1. low-density amorphous structure of InGaZnO<sub>4</sub> at 4.75 grams per cubic centimetre, O atom (bonded to 2 In and 2 Ga; 2.95 Å from the defect) at an O vacancy holding one H (charge +1; as H on metal; the missing O was bonded to 3 In; nearest metals In at 1.9 Å, In at 2.1 Å, In at 2.1 Å, Zn at 3.2 Å and Zn at 3.4 Å): HSE06 on r2SCAN geometries (remark: such values missed their lab check; a learned potential made the glass) ¹⁷O C_Q 1.97 MHz
2. loss of one H atom from adsorbed CCHCCHCHO to the Ru(0001) surface, leaving CCHCCHCO* and H*: harmonic transition-state theory on rev-vdW-DF2 (remark: this method missed its lab check on barriers) log10 of the forward rate constant in s⁻¹ at 200 °C 12.6, log10 of the forward rate constant in s⁻¹ at 300 °C 12.6, log10 of the forward rate constant in s⁻¹ at 400 °C 12.7, 300 °C reverse rate constant per site at unit coverages, log10(k/s⁻¹) 8.4
3. α-cristobalite SiO2(101) with 4.9 single silanols per nm², etch step (*NH)(*O)2SiF + HF(g) + HF(g) → (*NH)(*O)SiF2 + *OH + HF(g) (HF breaking the Si-O back bond, with a second HF as the proton's relay; NH in place of one of the site's O neighbours), 1.63 nm² cell: RPBE//r2SCAN+rVV10 (remark: not checked against measurements; a better way to the gas may need less) desorption energy of the gas-phase product 0.25 eV
4. Si(100)-(2×1), with one H on each dimer atom, etch step (*O)(*Si)(*SiH)SiF + HF(g) + H2O(g) → (*Si)(*SiH)SiF2···*OH + H2O(g) (HF adding across the Si-O back bond, with H2O as the proton's relay; O inserted in one of its back bonds), 1.18 nm² cell: r2SCAN+rVV10 ΔZPE‡ (relative to the adsorbed state) -0.03 eV, ΔZPE (separated reactants → TS) 0.14 eV, zero-point energy correction to the co-adsorption energy of the two reactant molecules 0.17 eV, ZPE contribution to the overall reaction energy (reactants and products both separated) 0.10 eV
5. amorphous HfO2 with 6.7 OH per nm², bis(dimethylamino)dimethylsilane adsorbed, 1.19 nm² cell: r2SCAN+rVV10 (remark: one patch of a glass that a learned potential made) shortest distance from the molecule's N to the surface's Hf 2.64 Å, maximum Si-N bond strain in the molecule on adsorption 5 %, adsorbate net charge from Bader analysis 0.03 e